Compound	Symmetry	System	Method	Remark	DOS within ~0.2 eV of EF [states/eV per atom]
ZnAl	R-3m	(11-20) surface, 7.2 Å film	PBE+D3	doubtful: the k-mesh, or the interpolation on it, may be too coarse	0.411
monoclinic ordered MoS₀.₇₅Te₁.₂₅	Pm, #6	two-dimensional crystal, 2-layer stack	PBE+D3(BJ)	-	0.349
NbSeTe	P63mc	sheet, 3 layers	DFT (LDA)	-	1.027
PdNiSi2	P21/m	(010) surface, 6.8 Å film	DFT-PBE	-	0.407
TiSi2-type titanium digermanide	-	-	rev-vdW-DF2	-	0.371
B2 VMn	-	(110) facet, 6.0 Å slab	LDA (VWN)	doubtful	1.175
BaCu2As2	-	(101) film, about 8 Å thick (on the ordered crystal's own axes)	DFT-PBEsol	-	0.472
tetragonal TaMoN	P4/nmm, #129	(100) facet, 4.6 Å slab	DFT-PBE	-	0.696